HSE06 with spin–orbit coupling gives holes in Ca2HfO4 (Pbam) a thermoelectric power at room temperature and a carrier density of 1e+18 cm⁻³ of 663 uV/K, a thermoelectric power at room temperature and a carrier density of 1e+19 cm⁻³ of 466 uV/K, a thermoelectric power at room temperature and a carrier density of 1e+20 cm⁻³ of 275 uV/K and a thermoelectric power at room temperature and a carrier density of 1e+21 cm⁻³ of 109 uV/K.

HSE06 with spin–orbit coupling gives electrons in BaTiSe3 (P63/mmc) a thermoelectric power at room temperature and a carrier density of 1e+18 cm⁻³ of -60 uV/K, a thermoelectric power at room temperature and a carrier density of 1e+19 cm⁻³ of -81 uV/K, a thermoelectric power at room temperature and a carrier density of 1e+20 cm⁻³ of -141 uV/K and a thermoelectric power at room temperature and a carrier density of 1e+21 cm⁻³ of -25 uV/K.

HSE06 with spin–orbit coupling gives electrons as charge carriers in GaIn₃F₆ (Fmmm, No. 69) a thermoelectric power at room temperature and a carrier density of 1e+18 cm⁻³ of -524 uV/K, a thermoelectric power at room temperature and a carrier density of 1e+19 cm⁻³ of -328 uV/K, a thermoelectric power at room temperature and a carrier density of 1e+20 cm⁻³ of -157 uV/K and a thermoelectric power at room temperature and a carrier density of 1e+21 cm⁻³ of -46 uV/K.

r2SCAN with spin–orbit coupling gives hole carriers in AlGaSrTe₄ (P4/nbm, No. 125) (remark: The undoped crystal's own electrons and holes change the coefficient by 10 μV/K or more up to 10¹⁸ per cm³ at 900 K, and the second set's often at heavier doping and lower temperature too. Those values hang on the gap, and on giving electrons and holes the same relaxation time. r2SCAN usually makes a gap too narrow. HSE06 gives these bands a gap of 1.33 eV) a thermoelectric power at room temperature and a carrier density of 1e+18 cm⁻³ of 507 uV/K, a thermoelectric power at room temperature and a carrier density of 1e+19 cm⁻³ of 314 uV/K, a thermoelectric power at room temperature and a carrier density of 1e+20 cm⁻³ of 145 uV/K and a thermoelectric power at room temperature and a carrier density of 1e+21 cm⁻³ of 49 uV/K.